compound  method  remark  smallest distance between two Au atoms [angstrom]
Σ33 (225)[1-10] symmetric tilt grain boundary in fcc Au  r2SCAN  may include another fault beside the boundary; a lower structure may exist; may depend on the cell's size  2.72